1. GaAl2AsSb2 (Imm2): MACE-MPA-0 (machine-learned potential) lowest optical phonon frequency at Γ (imaginary shown as negative) 68.71 cm⁻¹